DFT results

compound; symmetry; case; functional; remark; result
Ga interstitial in a-ZrO2; -; Fermi level at mid-gap; PBEsol on r²SCAN geometries; "not checked against measurements; a learned potential made the glass"; charge state with the lowest formation energy 3 e
aluminum antimonide; No. 216; Sb_Al substitutional defect at a 30° Shockley partial with Al core, Burgers vector 1/6⟨112⟩, line along ⟨110⟩, glide plane (111), core structure: glide set, with its core atoms paired along the line, one defect per 17.5 Å of line; HSE06 on r²SCAN geometries; not checked against measurements; "equilibrium charge state q at the dislocation core for E_F = E_VBM + E_g/2 1 e; equilibrium charge state q in the bulk for E_F = E_VBM + E_g/2 1 e; (+2/+1) transition level above the bulk valence band maximum for the defect in bulk material 0.52 eV; (+1/0) transition level above the bulk valence band maximum for the defect in bulk material 0.91 eV; (0/-2) transition level above the bulk valence band maximum for the defect in bulk material 1.73 eV"
gallium nitride; No. 186; arsenic on the nitrogen sublattice at a threading edge dislocation with b = 1/3⟨11-20⟩, Burgers vector 1/3⟨11-20⟩, line along [0001], glide plane (1-100), core structure: 8 ring, one defect per 10.4 Å of line; HSE06 on r²SCAN geometries; not checked against measurements; "equilibrium charge state q at the dislocation core for E_F = E_VBM + E_g/2 0.00 e; equilibrium charge state q in the bulk for E_F = E_VBM + E_g/2 0.00 e; (+2/0) transition level above the bulk valence band maximum for the defect at the dislocation core 1.52 eV; (0/-2) transition level above the bulk valence band maximum for the defect at the dislocation core 2.51 eV; (+1/0) transition level above the bulk valence band maximum for the defect in bulk material 0.36 eV"
aluminum arsenide; No. 216; B_Al substitutional defect at a 90° Shockley partial with Al core, Burgers vector 1/6⟨112⟩, line along ⟨110⟩, glide plane (111), core structure: glide set, with the double-period reconstruction, one defect per 16.1 Å of line; HSE06 on r²SCAN geometries; not checked against measurements; "equilibrium charge state q at the dislocation core for E_F = E_VBM + E_g/2 0.00 e; equilibrium charge state q in the bulk for E_F = E_VBM + E_g/2 0.00 e; (+2/0) transition level above the bulk valence band maximum for the defect at the dislocation core 1.00 eV"
Rh interstitial in a-As2Se3; -; Fermi level at mid-gap; HSE06 on r²SCAN geometries; "the same calculation in r2SCAN missed its lab check; a learned potential made the glass; no lower charge was tried; the guest binds to a flaw of the glass in some cells"; charge state with the lowest formation energy -1 e
one Be interstitial in FSG (SiOF) with 7% F; -; Fermi level at mid-gap; DFT-r2SCAN; "not checked against measurements; the glass is a bond-switching model; no lower charge was tried"; charge state with the lowest formation energy 0.00 e
Mo interstitial in a-Al3O3N; -; Fermi level at mid-gap; HSE06 on r²SCAN geometries; "not checked against measurements; a learned potential made the glass; a higher charge may be more stable"; charge state with the lowest formation energy 2 e
germanium; No. 227; B dopant on the Ge lattice site at the Shockley partial with 90° between its line and Burgers vector, Burgers vector 1/6⟨112⟩, line along ⟨110⟩, glide plane (111), core structure: glide set, with the single-period reconstruction, one defect per 16.1 Å of line; HSE06 on r²SCAN geometries; "not checked against measurements; an electronic state is unsure"; "equilibrium charge state q at the dislocation core for E_F = E_VBM + E_g/2 -1 e; equilibrium charge state q in the bulk for E_F = E_VBM + E_g/2 -1 e"